Calculated properties

r2SCAN meta-GGA run on NaRuBi2O6 (space group P21/c) (remark: not the ground state) finished: formation energy per atom = -1.36 eV per atom